Calculated properties

the reactant complex of the gas-phase oxidative addition Rh(C2H4)Cp + SiH2Cl2 → RhH(SiHCl2)(C2H4)Cp (singlet) was studied in ωB97M-V//ωB97X-D3(BJ) (remark: not checked against measurements), where its ΔH_298 with respect to the isolated reactants equals -64.2 kJ/mol.
an intermediate complex in the ligand exchange ScCl3 + AlH(CH3)2 → ScHCl2 + Al(CH3)2Cl in the gas phase (singlet, with both the old and the new bonds) was studied in r²SCAN-D4//ωB97X-D3(BJ) (remark: not checked against measurements), where its ΔH_298 with respect to the isolated reactants equals -157.7 kJ/mol.
the pre-reactive complex of the abstraction TiBr4 + CH3 → TiBr3 + CH3Br in the gas phase (doublet) was studied in PBE0-D3(BJ)//ωB97X-D3(BJ) (remark: not checked against measurements), where its ΔH_298 with respect to the isolated reactants equals -4.7 kJ/mol.
Within PBE0-D3(BJ)//ωB97X-D3(BJ), the reactant adduct in the vapor-phase ligand-exchange step Zn(C2H5)2 + AlI3 → Zn(C2H5)I + Al(C2H5)I2 (singlet) (remark: not checked against measurements) is found to have a ΔH_298 with respect to the isolated reactants of -42.0 kJ/mol.
Within ωB97M-V//ωB97X-D3(BJ), the product complex of the gas-phase reaction Hf(N(CH3)2)3Cp + cyclo[NHSiH2NHSiH2] → Hf(cyclo[NSiH2NHSiH2])(N(CH3)2)2Cp + HN(CH3)2 (singlet; second reactant: a molecular model of a silazane ring of two Si; surface modeled: silicon nitride) (remark: not checked against measurements; a structure keeps a stray imaginary mode) is found to have a ΔH_298 with respect to the isolated reactants of -84.2 kJ/mol.
Within PW6B95-D3(BJ)//ωB97X-D3(BJ), the reactant complex of the gas-phase ligand exchange MoH2Cp2 + BCl3 → MoHCp2Cl + BHCl2 (singlet) (remark: not checked against measurements) is found to have a ΔH_298 with respect to the isolated reactants of -46.1 kJ/mol.
the reactant complex of the gas-phase ligand exchange IrF6 + AlH3 → IrHF5 + AlH2F (quartet) was studied in PBE0-D3(BJ)//ωB97X-D3(BJ) (remark: not checked against measurements; a structure keeps a stray imaginary mode; strong spin-orbit coupling is left out), where its ΔH_298 with respect to the isolated reactants equals -208.2 kJ/mol.
Within PBE0-D3(BJ)//ωB97X-D3(BJ), the reactant complex of the gas-phase reaction Al(CH3CH(CH3)O)(CH3)2 + SiH(OSiH3)3 → AlH(CH3CH(CH3)O)(CH3) + Si(CH3)(OSiH3)3 (singlet; second reactant: a molecular model of a hydride; surface modeled: silica) (remark: not checked against measurements) is found to have a ΔH_298 with respect to the isolated reactants of -98.5 kJ/mol.
the reactant complex of the gas-phase ligand exchange MoO2Cl2 + Al(N(CH3)2)3 → MoO2(N(CH3)2)Cl + Al(N(CH3)2)2Cl (singlet) was studied in PW6B95-D3(BJ)//ωB97X-D3(BJ) (remark: not checked against measurements), where its ΔH_298 with respect to the isolated reactants equals -134.2 kJ/mol.
the pre-reactive complex of the abstraction MoO2Br2 + CH3 → MoO2Br + CH3Br in the gas phase (doublet) was studied in PW6B95-D3(BJ)//ωB97X-D3(BJ) (remark: not checked against measurements), where its ΔH_298 with respect to the isolated reactants equals -9.7 kJ/mol.
Within PBE0-D3(BJ)//ωB97X-D3(BJ), the RhF5···HF complex in the exit channel of the gas-phase abstraction reaction between RhF6 and atomic hydrogen (triplet) (remark: not checked against measurements) is found to have a ΔH_298 with respect to the isolated reactants of -437.2 kJ/mol.
the reactant adduct in the vapor-phase ligand-exchange step Al(CH3)2Cl + AlH3 → AlH(CH3)Cl + AlH2(CH3) (singlet) was studied in r²SCAN-D4//ωB97X-D3(BJ) (remark: not checked against measurements), where its ΔH_298 with respect to the isolated reactants equals -140.2 kJ/mol.
the reactant complex of the gas-phase oxidative addition Ir(MeCp) + SiH2Cl2 → Ir(SiH2Cl)(MeCp)Cl (triplet) was studied in r²SCAN-D4//ωB97X-D3(BJ) (remark: not checked against measurements; strong spin-orbit coupling is left out), where its ΔH_298 with respect to the isolated reactants equals -12.4 kJ/mol.
Within PW6B95-D3(BJ)//ωB97X-D3(BJ), the reactant complex of the gas-phase ligand exchange IrF6 + AlH(CH3)2 → IrHF5 + Al(CH3)2F (quartet) (remark: not checked against measurements; strong spin-orbit coupling is left out) is found to have a ΔH_298 with respect to the isolated reactants of -240.6 kJ/mol.
Within PBE0-D3(BJ)//ωB97X-D3(BJ), the reactant adduct in the vapor-phase ligand-exchange step In(CH3)3 + AlH(CH3)2 → InH(CH3)2 + Al(CH3)3 (singlet) (remark: not checked against measurements) is found to have a ΔH_298 with respect to the isolated reactants of -64.7 kJ/mol.
the reactant complex of the gas-phase reaction CoCp(CO)2 + Si(OH)4 → Co(OSi(OH)3)(CO)2 + CpH (singlet; second reactant: a molecular model of a silanol, in a model with no Si-H; surface modeled: silica) was studied in r²SCAN-D4//ωB97X-D3(BJ) (remark: not checked against measurements), where its ΔH_298 with respect to the isolated reactants equals -30.7 kJ/mol.
Within r²SCAN-D4//ωB97X-D3(BJ), the pre-reaction complex in the gas-phase reaction of Si(OCH3)3(CH2CH2CH3) with cyclo[OSiH2OSiH2] to give Si(OCH3)2(CH2CH2CH3)(OSiH2OSiH2OCH3) (singlet; second reactant: a molecular model of a siloxane ring of two Si; surface modeled: silica) (remark: not checked against measurements) is found to have a ΔH_298 with respect to the isolated reactants of -33.5 kJ/mol.
Within PW6B95-D3(BJ)//ωB97X-D3(BJ), the exit-channel complex of the protolysis Pt(CH2CHCH2)2(g) + N2H4(g) → Pt(CH2CHCH2)(NH2NH)(g) + CH3CHCH2(g) (singlet) (remark: not checked against measurements) is found to have a ΔH_298 with respect to the isolated reactants of 7.4 kJ/mol.
the product complex of the gas-phase ligand exchange SnCl2 + Zn(C2H5)2 → Sn(C2H5)Cl + Zn(C2H5)Cl (singlet) was studied in PW6B95-D3(BJ)//ωB97X-D3(BJ) (remark: not checked against measurements), where its ΔH_298 with respect to the isolated reactants equals -113.9 kJ/mol.
Within ωB97M-V//ωB97X-D3(BJ), the pre-reaction complex for the gas-phase reaction MoOCl4 + Si(OH)(OSiH3)3 → MoO(OSi(OSiH3)3)Cl3 + HCl (singlet; second reactant: a molecular model of a lone silanol; surface modeled: silica) (remark: not checked against measurements) is found to have a ΔH_298 with respect to the isolated reactants of -71.2 kJ/mol.
the product complex of the gas-phase reaction HfCpCl3 + Si(OCH3)(OSiH3)3 → Hf(OSi(OSiH3)3)Cl3 + cyclo[CH(CH3)CHCHCHCH] (singlet; second reactant: a molecular model of a methoxy group; surface modeled: silica) was studied in PBE0-D3(BJ)//ωB97X-D3(BJ) (remark: not checked against measurements), where its ΔH_298 with respect to the isolated reactants equals -80.2 kJ/mol.
Within ωB97M-V//ωB97X-D3(BJ), the product complex of the gas-phase ligand exchange VOCl3 + BH3 → VH(O)Cl2 + BH2Cl (singlet) (remark: not checked against measurements) is found to have a ΔH_298 with respect to the isolated reactants of -57.0 kJ/mol.
Within ωB97M-V//ωB97X-D3(BJ), the reactant complex of the gas-phase reaction Hf(CH3O)3Cp + Si(NH2)4 → Hf(NHSi(NH2)3)(CH3O)3 + CpH (singlet; second reactant: a molecular model of an amino group; surface modeled: silicon nitride) (remark: not checked against measurements) is found to have a ΔH_298 with respect to the isolated reactants of -51.3 kJ/mol.
Within r²SCAN-D4//ωB97X-D3(BJ), the reactant complex of the gas-phase protolysis TiF4 + (CH3)3CNH2 → Ti((CH3)3CNH)F3 + HF (singlet) (remark: not checked against measurements) is found to have a ΔH_298 with respect to the isolated reactants of -83.4 kJ/mol.